[r²SCANh] Ag15Al16GaS8Se24 in P1, treated as non-magnetic: density = 4.66 g/cm³
[r²SCAN] Al2C2Nb3 in P63/mmc, (0001) surface: work function = 4.16 eV